DFT results

HgGeS (012) surface [Pmmn], Ge termination above Hg; r2SCAN+rVV10; outward shift δz of outer Ge atoms with respect to mid-slab: -0.09 angstrom
alpha-Zr [P63/mmc], (10-11) surface, ending in Zr over Zr; r2SCAN; outward shift δz of outer Zr atoms with respect to mid-slab: -0.11 angstrom